DFT results

monoclinic ZrO2, Cu_Zr center, charge +1, spin 1, about C1 symmetry, nucleus: Zr with 7 O at 2.04 to 2.36 Å, 2.36 Å from the atom with the most spin by PBEsol on HSE06 geometries (remark: not checked against measurements; a lower, rearranged state exists) => e²qQ/h (⁹¹Zr) -30.5 MHz